crystal & symmetry & system & theory & remark & E$_{form}$ [eV] \\
\hline
Sc$_2$TaNbO$_8$ & C2, No. 5 & point defect $\mathrm{Vac_{Sc}}^{0}$ (site 1 of 2), 24-atom supercell, referenced to the pure elements & HSE & - & 15.16 \\
Zr$_2$TiSe$_6$ & P$\bar{3}$m1, No. 164 & point defect $\mathrm{H_{i}}^{0}$, 36-atom supercell, referenced to the pure elements & HSE06+D3(BJ) & doubtful: it includes the strain energy of another functional's geometry & 2.54 \\
GeSiCSn & I2$_1$2$_1$2$_1$, No. 24 & point defect $\mathrm{Si_{C}}^{0}$, 32-atom supercell, referenced to the pure elements & HSE & - & -0.08 \\
TaW$_2$Mo & Fm$\bar{3}$m, No. 225 & point defect $\mathrm{Vac_{Mo}}^{0}$, 32-atom supercell, referenced to the pure elements & GGA-PBEsol & - & 5.11 \\
Ca$_3$AuAl$_3$Ge$_2$ & P31m, No. 157 & point defect $\mathrm{B_{i}}^{0}$, 27-atom supercell, referenced to the pure elements & GGA-PBEsol & - & 2.19 \\
MgPd$_4$Zn$_2$Ga & P4/mmm, No. 123 & point defect $\mathrm{Vac_{Ga}}^{0}$, 32-atom supercell, referenced to the pure elements & r²SCAN & - & 1.47 \\
Mg2Cd2SeTe3 & C2 & neutral Mg vacancy (next to 1 Se and 3 Te), 32-atom cell, from the pure elements & r²SCAN & - & 4.29 \\
Ba$_2$MgPd$_4$Sb$_3$ & P$\bar{4}$m2, No. 115 & point defect $\mathrm{Vac_{Pd}}^{0}$ (site 1 of 3), 40-atom supercell, referenced to the pure elements & GGA-PBEsol & - & 1.14 \\
NiIn$_2$Te$_4$ & I$\bar{4}$, No. 82 & point defect $\mathrm{Vac_{In}}^{0}$ (site 2 of 2), 35-atom supercell, referenced to the pure elements & PET-OMat-S (machine-learned potential) & - & 1.39 \\
SnSi$_6$C & P1, No. 1 & point defect $\mathrm{Si_{C}}^{0}$, 32-atom supercell, referenced to the pure elements & LDA & doubtful: it includes the strain energy of another functional's geometry & -1.42 \\
PuO & R$\bar{3}$m, No. 166 & point defect $\mathrm{Vac_{Pu}}^{0}$, 28-atom cell, Pu-rich growth conditions & GGA-PBEsol & - & 2.54 \\
TiSi$_3$O$_8$ & C2, No. 5 & point defect $\mathrm{Vac_{Si}}^{0}$ (site 1 of 2), 24-atom supercell, referenced to the pure elements & HSE & doubtful: it includes the strain energy of another functional's geometry & 17.02 \\
La$_2$Nb$_2$O$_5$S$_2$ & I4/mmm, No. 139 & point defect $\mathrm{Vac_{S}}^{0}$, 33-atom supercell, referenced to the pure elements & r2SCAN+SOC & doubtful: it includes the strain energy of another functional's geometry & 4.26 \\
EuGe2-type barium disilicide & - & point defect $\mathrm{Ba_{Si}}^{0}$, 54-atom cell, Si-rich growth conditions & PET-OMat-S (machine-learned potential) & - & 3.75 \\
Ru$_3$Co & P$\bar{6}$m2, No. 187 & point defect $\mathrm{Co_{Ru}}^{0}$ (next to 3 Co and 9 Ru), 36-atom cell, Co-rich growth conditions & PET-OMat-S (machine-learned potential) & - & 0.33 \\
Ta$_6$NbN$_7$ & Amm2, No. 38 & point defect $\mathrm{N_{i}}^{0}$, 28-atom supercell, referenced to the pure elements & GGA-PBEsol & - & 4.90 \\
CaYPd6 & P4/mmm & neutral Y-on-Pd antisite (next to 4 Ca and 8 Pd), 32-atom cell, from the pure elements & r²SCAN & - & -0.86 \\
Sr$_5$Ga$_2$Sb & Fmmm, No. 69 & point defect $\mathrm{Sb_{Ga}}^{0}$, 32-atom supercell, referenced to the pure elements & r²SCAN & - & -2.06 \\
BaTi$_4$S$_8$ & R$\bar{3}$m, No. 166 & point defect $\mathrm{Ba_{i}}^{0}$, 26-atom supercell, referenced to the pure elements & HSE & doubtful: it includes the strain energy of another functional's geometry & -2.18 \\
SrPd2Bi2 & P-1 & neutral Sr-on-Bi antisite (4-fold site), 30-atom cell, from the pure elements & HSE & doubtful: it includes the strain energy of another functional's geometry & -0.31 \\
Sr$_5$Pb$_3$F & Fmmm, No. 69 & point defect $\mathrm{Vac_{Sr}}^{0}$ (4-fold site), 36-atom supercell, referenced to the pure elements & SevenNet-0 (machine-learned potential) & - & 1.32 \\
La2Ni4AlP3 & P-4m2 & neutral P vacancy (4-fold site), 30-atom cell, from the pure elements & PET-OMAD-S (machine-learned potential) & - & 2.97 \\
SnGe$_5$Se$_3$Te$_3$ & Cm, No. 8 & point defect $\mathrm{Vac_{Ge}}^{0}$ (site 1 of 5), 36-atom supercell, referenced to the pure elements & r²SCAN & - & 0.49 \\
PbCd$_2$Hg$_2$Se$_5$ & P1, No. 1 & point defect $\mathrm{Hg_{Se}}^{0}$ (next to 3 Cd and 1 Hg), 30-atom supercell, referenced to the pure elements & PET-MAD-S 1.6 (machine-learned potential) & - & 2.34 \\
Mg$_2$Y$_3$Sc & P4/mmm, No. 123 & point defect $\mathrm{Sc_{Mg}}^{0}$, 54-atom supercell, referenced to the pure elements & WC & doubtful: it includes the strain energy of another functional's geometry & 0.35 \\
Ce4Rh12Si & Im-3m & neutral Ce vacancy, 34-atom cell, from the pure elements & GGA-PBEsol & - & 5.92 \\
MgMnPd$_{14}$ & P4/mmm, No. 123 & point defect $\mathrm{Vac_{Pd}}^{0}$ (site 2 of 5), 32-atom supercell, referenced to the pure elements & r2SCAN+rVV10 & doubtful: it includes the strain energy of another functional's geometry & 1.44 \\
HfTa$_7$C$_8$ & P2/m, No. 10 & point defect $\mathrm{Hf_{Ta}}^{0}$ (site 1 of 5), 32-atom supercell, referenced to the pure elements & HSE & doubtful: it includes the strain energy of another functional's geometry & -0.84 \\
Ba2AuCu & Amm2 & neutral Au vacancy, 24-atom cell, from the pure elements & PET-OMAD-S (machine-learned potential) & - & 1.64 \\
Ti$_2$Pd$_2$GaBi & I$\bar{4}$2d, No. 122 & point defect $\mathrm{Ti_{Bi}}^{0}$, 24-atom supercell, referenced to the pure elements & PET-OMat-S (machine-learned potential) & - & 1.75 \\
Ca$_2$Zn$_3$Ga$_4$Sn & P$\bar{4}$m2, No. 115 & point defect $\mathrm{C_{i}}^{0}$, 30-atom supercell, referenced to the pure elements & SevenNet-0 (machine-learned potential) & - & 2.37 \\
In2AlBSb4 & P1 & neutral In vacancy (site 1 of 2), 32-atom cell, from the pure elements & GGA-PBEsol & - & 0.90 \\